DFT results

Q: What does r2SCAN give for monoclinic CuAlSi2P4 in Pc, No. 7?
A: The average volume per atom is 18.4 Å³/atom.

Task: estimate the HSEsol result for Cd16Zn15InPTe31 in Cm.
Answer: volumetric mass density 5.80 g/cm3 and E_hull (compound itself excluded from the hull) 20 meV/atom

Q: What does r2SCAN+U give for orthorhombic CaCrO3 in Pnma, No. 62?
A: The shear modulus μ is 109 GPa and the Young's modulus of elasticity is 277 GPa.

Q: What does r2SCAN+rVV10 give for trigonal BaLa11 in P-3m1, No. 164?
A: The formation energy is 0.00 eV/atom.

Task: estimate the r2SCAN result for orthorhombic Zr12Sn2TcSiO32 in Fmm2, No. 42.
Answer: shear modulus μ 50 GPa and Young's modulus of elasticity 138 GPa

Q: What does r2SCAN give for rhombohedral Ba4TcO6 in R-3c, No. 167?
A: The site magnetic moment (max.) is 1.69 μB, the magnetisation μ_0M is 0.00 T and the energy change from FM to the most stable non-FM ordering is -7 meV per magnetic atom.

Task: estimate the r2SCAN result for the (112) surface of tetragonal RbSn in I4_1/acd, No. 142.
Answer: surface energy γ 0.19 J/m^2

Task: estimate the r2SCAN+rVV10, averaged at 300 K result for monoclinic CuNbO3 in C2/m, No. 12.
Answer: average effective mass of holes 15.00 mₑ